Computed values

According to EAM (force field), an ordered TaW0.5Mo0.5(110) slab [#123] (6.8 Å thick film) has a surface energy of 2.18 J/m².